Simulation summary

Q: What does GGA-PBEsol give for the N_{O} defect (site 2 of 6) in Nb1 O5 Ta1 [C2, monoclinic] (doped with 5% nitrogen)?
A: The net spin magnetisation per cell is 1 μ_B and the largest local magnetic moment (spin contribution) is 0.458 μ_B.

Q: What does GGA-PBEsol give for the Ag_{Te} defect in alpha-TeO2 [P41212, tetragonal] (1-in-16 replacement) (remark: doubtful: the moment doesn't fit the electron count, so bands are partly filled on this k-mesh)?
A: The net spin magnetisation per cell is 0.560 μ_B and the largest local magnetic moment (spin contribution) is 0.059 μ_B.

Q: What does GGA-PBEsol give for the Pt_{W} defect in O4 Sr1 W1 [C2/c, monoclinic] (1-in-4 replacement)?
A: The net spin magnetisation per cell is 2 μ_B and the largest local magnetic moment (spin contribution) is 0.561 μ_B.

Q: What does HSE06 give for the v_{N}^× defect (next to 6 Ti) in Cr1 N5 Ti2 Zr2 [R3m, rhombohedral] (supercell of 40 atoms)?
A: The net spin magnetisation per cell is 8.031 μ_B and the largest local magnetic moment (spin contribution) is 2.530 μ_B.

Q: What does GGA-PBEsol give for the Mo_{In} defect in cubic InP [F-43m, cubic] (1-in-16 replacement) (remark: doubtful: a missing or small moment may come from starting with too little spin, or none)?
A: The net spin magnetisation per cell is 1 μ_B and the largest local magnetic moment (spin contribution) is 0.519 μ_B.

Q: What does TASK give for the v_{Cr}^× defect in Au1 Cr4 Ga1 S8 [F-43m, cubic] (supercell of 28 atoms) (remark: not the ground state)?
A: The net spin magnetisation per cell is 18 μ_B and the largest local magnetic moment (spin contribution) is 3.332 μ_B.

Q: What does WC give for the Bi_{Mg} defect (site 2 of 2) in Mg2 S3 Zn1 [Cc, monoclinic] (1-in-12 replacement)?
A: The net spin magnetisation per cell is 1 μ_B and the largest local magnetic moment (spin contribution) is 0.239 μ_B.

Q: What does GGA-PBEsol give for the O_{F} defect in F6 Li1 Nb1 [R-3, rhombohedral] (doped with 16.7% oxygen)?
A: The net spin magnetisation per cell is 1 μ_B and the largest local magnetic moment (spin contribution) is 0.718 μ_B.

Q: What does vdW-DF-cx give for the Ir_{Ti} defect in rutile TiO2 (1-in-8 replacement) (remark: doubtful: the moment doesn't fit the electron count, so bands are partly filled on this k-mesh)?
A: The net spin magnetisation per cell is 0.883 μ_B and the largest local magnetic moment (spin contribution) is 0.478 μ_B.

Task: estimate the mBJ result for Co substituting for Li in K2LiAlH6 [Fm-3m] (1 in 4).
Answer: net spin magnetisation per cell 2 μ_B and largest local magnetic moment (spin contribution) 1.861 μ_B

Task: estimate the r²SCAN+D4 result for the v_{K}^× defect in Ag1 K1 P1 Rb1 [P21/m, monoclinic] (supercell of 32 atoms).
Answer: net spin magnetisation per cell 1 μ_B and largest local magnetic moment (spin contribution) 0.110 μ_B

Q: What does r²SCAN+D3(BJ) give for a neutral Ga vacancy (site 4 of 4) in Ga2AlP3 [Cm] (36-atom cell) (remark: doubtful: the moment doesn't fit the electron count, so bands are partly filled on this k-mesh)?
A: The net spin magnetisation per cell is 2.816 μ_B and the largest local magnetic moment (spin contribution) is 0.294 μ_B.

Task: estimate the GGA-PBEsol result for the v_{Sb}^× defect in O6 Sb1 Sc1 Zn2 [R3, rhombohedral] (supercell of 40 atoms).
Answer: net spin magnetisation per cell 5 μ_B and largest local magnetic moment (spin contribution) 0.442 μ_B

Q: What does GGA-PBEsol give for the Cu_{i}^× defect in Al1 Gd3 O6 [Cmc21, orthorhombic] (supercell of 40 atoms)?
A: The net spin magnetisation per cell is 83 μ_B and the largest local magnetic moment (spin contribution) is 6.847 μ_B.

Q: What does HLE16 give for the Ru_{Ge} defect in argutite (GeO2) (1-in-16 replacement)?
A: The net spin magnetisation per cell is 2 μ_B and the largest local magnetic moment (spin contribution) is 1.540 μ_B.

Q: What does r²SCAN+rVV10 give for the Mn_{Ru} defect in Ba3 Na1 O9 Ru2 [P63/mmc, hexagonal] (1-in-4 replacement) (remark: not the ground state)?
A: The net spin magnetisation per cell is 9 μ_B and the largest local magnetic moment (spin contribution) is 2.051 μ_B.